With DFT (r2SCAN), we obtain for the (110) surface of Bi2FeSbO8 (Cmmm) (ending in half a plane of Bi over 2 O) a surface energy of 0.59 J/m².
With DFT (r2SCAN), we obtain for a (110) slab of cubic PrRh₃C (Pm3̄m, No. 221) (top layer a half-occupied layer of Rh, then PrRhC) a surface energy of 1.70 J/m².
With DFT (r2SCAN), we obtain for a (010) slab of orthorhombic Y₇Ru₂Te₂ (Imm2, No. 44) (top layer a half-occupied layer of YTe₂, then Y) a surface energy of 0.71 J/m².
Calculations on a (112̄0) slab of hexagonal K₆CoS₄ (P6₃mc, No. 186) (top layer K, then KS) with r2SCAN+rVV10 yield a surface energy of 0.41 J/m².
With r2SCAN+rVV10, we obtain for a (001) slab of orthorhombic ZrSnS₃ (Pnma, No. 62) (top layer S, then Sn) a surface energy of 0.23 J/m².
With DFT (r2SCAN), we obtain for a (001) slab of wolframite-type MgMoO₄ (P2/c, No. 13) (top layer O, then O and MgMo) a surface energy of 1.04 J/m².
With r2SCAN+rVV10, we obtain for a (001) slab of tetragonal Eu₃Bi₂S₄F₄ (I4/mmm, No. 139) (top layer BiS, then S) a surface energy of 0.33 J/m².
Calculations on a (010) slab of orthorhombic La₃InO₆ (Cmc2₁, No. 36) (top layer 2 O, then O and 3 La) with DFT (r2SCAN) yield a surface energy of 1.38 J/m².
Calculations on a (001) slab of monoclinic PdSiS₃ (C2/m, No. 12) (top layer S, then Si) with r2SCAN+rVV10 yield a surface energy of 0.15 J/m².
With r2SCAN+rVV10, we obtain for a (011) slab of orthorhombic BaAu₂SnS₄ (C222₁, No. 20) (top layer AuS₂, then 2 S) a surface energy of 0.38 J/m².
Calculations on the (100) surface of Ca4Al2Si2O11 (C2) (ending in Ca over half a plane of O and O) with DFT (r2SCAN) yield a surface energy of 1.47 J/m².
With DFT (r2SCAN), we obtain for a (001) slab of orthorhombic Eu₂GeB₂O₈ (Pbcn, No. 60) (top layer B, then a half-occupied layer of Ge, 2 O and O) a surface energy of 1.52 J/m².
With DFT (r2SCAN), we obtain for a (101̄0) slab of hexagonal LaCu₂ (P6/mmm, No. 191) (top layer Cu, then La) a surface energy of 1.29 J/m².
With DFT (r2SCAN), we obtain for the (001) surface of MgGa2SnN4 (I-42m) (ending in half a plane of Ga over 2 N) a surface energy of 2.84 J/m².
With DFT (r2SCAN), we obtain for a (210) slab of cubic Mg₃HgS₄ (P4̄3m, No. 215) (top layer a half-occupied layer of Mg, then S) a surface energy of 0.73 J/m².
Calculations on a (110) slab of rocksalt ScBi (Fm3̄m, No. 225) (top layer ScBi, then ScBi) with r2SCAN+rVV10 yield a surface energy of 1.17 J/m².